Ho-doped m-ZrO2 (P21/c), 12.5 cat% Ho, with 3.12% compensating O vacancies, stress-free, Zr28Ho4O62 SQS supercell, one configuration by r2SCAN+rVV10 → mean Bader net atomic charge on holmium 2.20 e, mean Bader net atomic charge on zirconium 2.67 e, mean Bader net atomic charge on oxygen -1.35 e